[r2SCAN on HSE06 geometries] wurtzite aluminum nitride (#186), complex of Ge on the Al site and Mg on the Al site (Ge(Al)–Mg(Al)), charge +1, spin 1/2, about Cs symmetry, nucleus: N with 4 Al at 1.88 to 1.90 Å, 2.9 Å from the atom with the most spin (remark: in a test radical the isotropic part was over 25% off the all-electron value): isotropic hyperfine parameter A_iso of ¹⁴N = 3.64 MHz, axial part b of the ¹⁴N hyperfine interaction (A∥ = a_iso + 2b) = 3.54 MHz
[PBEsol on HSE06 geometries] c-boron nitride, complex of a vacancy on the B sublattice and an interstitial H atom (V(B)–H(i)), charge 0, spin 1, about C3v symmetry, nucleus: N with 1 H at 1.02 Å and 3 B at 1.55 Å, 2.76 Å from the atom with the most spin: isotropic hyperfine parameter A_iso of ¹⁴N = -1.53 MHz, axial part b of the ¹⁴N hyperfine interaction (A∥ = a_iso + 2b) = -0.22 MHz, ¹⁴N quadrupole coupling constant e²qQ/h = 0.03 MHz, local spin population from Voronoi analysis = 0.008 electrons
[HSE06] hexagonal gallium(III) nitride, Cd on the Ga site (Cd(Ga)), charge 0, spin 1/2, about Cs symmetry, nucleus: N with 3 Ga at 1.94 to 1.95 Å and 1 Cd at 2.26 Å, with the most spin: isotropic hyperfine parameter A_iso of ¹⁴N = 20.7 MHz, axial part b of the ¹⁴N hyperfine interaction (A∥ = a_iso + 2b) = 27.0 MHz, ¹⁴N quadrupole coupling constant e²qQ/h = 3.74 MHz, EFG asymmetry (V_xx − V_yy)/V_zz = 0.03, local spin population from Voronoi analysis = 0.560 electrons, net s-electron spin within the atom's projector augmented-wave sphere = 0.015 electrons
[r2SCAN on HSE06 geometries] beta-silicon nitride (#176), complex of C on the Si site and Ti on the Si site (C(Si)–Ti(Si)), charge -1, spin 1/2, about Cs symmetry, nucleus: N with 1 C at 1.34 Å, 1 Si at 1.71 Å and 1 Ti at 1.99 Å, 1.99 Å from the atom with the most spin (remark: in a test radical the isotropic part was over 25% off the all-electron value): isotropic hyperfine parameter A_iso of ¹⁴N = -0.97 MHz, axial part b of the ¹⁴N hyperfine interaction (A∥ = a_iso + 2b) = -0.55 MHz